Computed values

Within HSE06, BePt2O5 in Cmcm is found to have a calculated minimum direct energy gap of 3.24 eV, a mass density of 9.34 g cm⁻³ and an energy relative to the most stable decomposition products of 129 meV per atom.

Within r2SCAN with the gap of HSE06, with independent particles, WSb2O6 in Pc is found to have a k_film(633 nm) of 0.00 and a 633 nm refractive index (RI) of the film of 2.34.

Within phonons alone in r2SCAN, at 300 K, orthorhombic Sr3Al2Ge2 in Immm, orthorhombic is found to have an electron mean free path λ at 300 K (r2SCAN) of 7.7 nm.

RuIn2 in Fddd was studied in r2SCAN+rVV10, where its modulus of elasticity in shear equals 57 GPa and its modulus of elasticity equals 151 GPa.

Within r²SCAN, a (11-21)-oriented trigonal PmCu2BS4 surface in P3_121, trigonal is found to have a surface formation energy of 0.6 J/m².

Within r²SCAN, monoclinic CsGe8H in P2_1/m, monoclinic is found to have a formation enthalpy of 0.0 eV atom⁻¹.

MgAl3(NO2)F12 in R-3m was studied in r2SCAN+rVV10, where its mass density equals 2.63 g cm⁻³, its energy relative to the most stable decomposition products equals 17 meV per atom and its E_coh per atom equals 4.97 eV atom⁻¹.

Within r²SCAN, orthorhombic MgAgGa in Pnma, orthorhombic is found to have a formation enthalpy of -0.1 eV atom⁻¹.